B at the Σ5 symmetric tilt GB in bcc W with boundary plane (310) and tilt axis [001] (solute in interstitial positions, 6.3 per nm² of boundary area) was studied in DFT-r2SCAN (remark: the solute changed the boundary's structure), where its shortest B-W distance equals 2.33 Å, its Bader charge of the B solute equals -1.14 e and its expansion normal to the boundary, relative to the clean one equals 0.13 Å.